Task: estimate the vdW-DF-C09 result for the (110) surface plane of Sn6CuAu3Pd2 [C2/m] (4.1 Å thick film).
Answer: vacuum work function 4.1 eV

Q: What does BEEF-vdW give for a neutral native vanadium interstitial in Al2VCl8 [C2/c] (simulation box of 44 atoms)?
A: The total magnetization of the cell is 11 μB and the maximum local spin moment is 2.644 μB.